Simulation summary

GaBaLiP₂(001) slab (space group C2/m), 8.3 Å thin film / LDA / computed smallest direct gap 0.790 eV
α-PbO2-type GeO2 (space group Pbcn) / GGA-PBEsol / onset of strong absorption (10 per μm) 4.591 eV / reflectance at 589 nm 15.17 % / refractive index at 589 nm 2.274 / extinction coefficient at 589 nm 0.063 / refractive index at 193 nm 2.452 / extinction coefficient at 193 nm 0.601; vs experiment: GeO2 (quartz, P3121): refractive index = 1.735
Ti₂Zr₂HfN₅ (space group I4mm) / GGA-PBEsol / bulk modulus 275 GPa
Pd₆Ca₂As₃ (space group P31m), neutral antisite As on the Pd sublattice (10-fold site), periodic cell with 33 atoms / GGA-PBEsol / density of states within about 0.4 eV of the Fermi level 0.371 states/eV per atom
AlGa₂Rh₄Y (space group R3̄m), neutral Rh vacancy (11-fold site), periodic cell with 32 atoms / r²SCAN / mean outward shift of the defect site's first shell of neighbours -0.039 Å / largest shift of a host atom 0.168 Å
double perovskite CdBa₂TeO₆(110) slab, 8.8 Å thin film / r²SCAN / surface energy 1.13 J/m²
CuSc₆Se₂ (space group P6̄2m) / LAK (remark: doubtful: it includes the strain energy of another functional's geometry) / formation energy -0.69 eV per atom
FrAgS (space group Cmcm), (010) surface, 13.7 Å film / HSE / computed smallest direct gap 2.212 eV
MoWS₃Se (space group Pmc2₁), ultrathin sheet, 1 ML / r2SCAN+D3(BJ) / formation energy -0.86 eV per atom
CoCuLaP₂(100) slab (space group I4̄m2), 3.9 Å thin film / GGA-PBEsol / surface energy 1.31 J/m²
ZnCoFe(100) slab (space group I4mm), 11.4 Å thin film / r²SCAN / work function 3.90 eV
Ti2GeN (space group R-3m), (11-20) surface, 6.0 Å film / LDA / density of states within about 0.2 eV of the Fermi level 0.694 states/eV per atom
α-copper(II) orthovanadate (space group P1̄), substitutional Co on the vanadium site, site fraction 1/4 / GGA-PBEsol (remark: doubtful: the cells may be in different spin or electronic states, so their differences needn't come from the stated change) / spin polarisation near the Fermi level -4.05 % / net spin moment of the cell 1.337 μB
Zr₂Sc₃N₄ (space group R3̄m) / SevenNet-l3i5 (machine-learned potential) / elastic constant C44 56.80 GPa / Poisson's ratio (Hill average) 0.293 / longitudinal speed of sound in a polycrystal 7.084 km/s / transverse speed of sound in a polycrystal 3.835 km/s / elastic Debye temperature 535.6 K
Ga₆AuPd₅Mg₃Ca₃ (space group C2/m), dopants on nearby sites / MACE-MPA-0 (machine-learned potential) / interaction energy of the pair (negative for attraction) -0.024 eV
Ga8AsP3Sb4 (space group C2/m) / MACE-MPA-0 (machine-learned potential) / bulk modulus 54 GPa
Al₃RhRu₂ (space group P4/mmm), substitutional Au on the Rh site, site fraction 1/4 / r²SCAN / substitution energy 1.13 eV
Os₂TaMg (space group P4/mmm) / r2SCAN+SOC / density of states within about 0.4 eV of the Fermi level 0.611 states/eV per atom
Ag₅Te₂S (space group C2/c) / PET-OMAD-S (machine-learned potential) / bulk modulus 35 GPa
Li₂BrI (space group I4̄2d) / SevenNet-l3i5 (machine-learned potential) / shear modulus (Hill average) 5.62 GPa / Young's modulus (Hill average) 15.01 GPa / elastic constant C11 19.00 GPa / elastic constant C12 12.99 GPa / elastic constant C13 12.98 GPa / elastic constant C33 20.12 GPa
V₂HfP(100) slab (space group Cmcm), 8.3 Å thin film / HISS / density of states within about 0.2 eV of the Fermi level 0.406 states/eV per atom
Ag₂Mg₄Ca(001) slab (space group P4₂/mnm), 9.1 Å thin film / GGA-PBEsol / surface energy 0.86 J/m²
AgCoF4 (space group Cmmm), Ir substituting for Co, 1 in 4 / HSE (remark: not the ground state) / net spin moment of the cell 12 μB / largest spin moment on one atom 3.250 μB
Zn₃CdS₂Se₂(010) slab (space group Cm), 4.0 Å thin film / GGA-PBEsol / electron affinity 3.48 eV